First-principles data

[HSE06 hybrid DFT] h-BN, oxygen dopant on a nitrogen site adjacent to a boron antisite on the nitrogen site, at the measured lattice, charge 0, spin 1/2, about C1 symmetry, nucleus: N with 3 B at 1.44 to 1.45 Å, 3.27 Å from the atom with the most spin, the higher in isotropic coupling's size of 2 such: smallest-magnitude principal value of the ¹⁴N hyperfine tensor = 3.02 MHz, ¹⁴N A-tensor eigenvalue of intermediate magnitude = 3.08 MHz, ¹⁴N hyperfine A-tensor eigenvalue with the largest absolute value = 6.13 MHz, core-polarization contribution to the ¹⁴N isotropic hyperfine coupling constant = -0.86 MHz
[HSE06 hybrid DFT] beta-N4Si3, scandium dopant on a silicon site, charge 0, spin 1/2, about Cs symmetry, nucleus: N with 3 Si at 1.75 to 1.77 Å, 2.83 Å from the atom with the most spin, mean of 2 alike: smallest-magnitude principal value of the ¹⁴N hyperfine tensor = 1.59 MHz, ¹⁴N A-tensor eigenvalue of intermediate magnitude = 1.60 MHz, ¹⁴N hyperfine A-tensor eigenvalue with the largest absolute value = 19.7 MHz, core-polarization contribution to the ¹⁴N isotropic hyperfine coupling constant = -5.89 MHz
[HSE06 hybrid DFT] wurtzite AlN (P63mc), Ca on Al's site, charge +1, spin 1, about Cs symmetry, nucleus: N with 4 Al at 1.86 to 1.91 Å, 2.8 Å from the atom with the most spin, mean of 2 alike: smallest-magnitude principal value of the ¹⁴N hyperfine tensor = 0.42 MHz, ¹⁴N A-tensor eigenvalue of intermediate magnitude = 0.43 MHz, ¹⁴N hyperfine A-tensor eigenvalue with the largest absolute value = 5.57 MHz, core-polarization contribution to the ¹⁴N isotropic hyperfine coupling constant = -1.60 MHz
[HSE06 hybrid DFT] GaN, fluorine dopant on a nitrogen site adjacent to an arsenic dopant on a nitrogen site, charge +1, spin 1/2, about C1 symmetry, nucleus: N with 4 Ga at 1.92 to 1.96 Å, 3.37 Å from the atom with the most spin, mean of 2 alike (remark: this charge is never the stable one): smallest-magnitude principal value of the ¹⁴N hyperfine tensor = 16.6 MHz, ¹⁴N A-tensor eigenvalue of intermediate magnitude = 16.7 MHz, ¹⁴N hyperfine A-tensor eigenvalue with the largest absolute value = 25.9 MHz, core-polarization contribution to the ¹⁴N isotropic hyperfine coupling constant = -2.75 MHz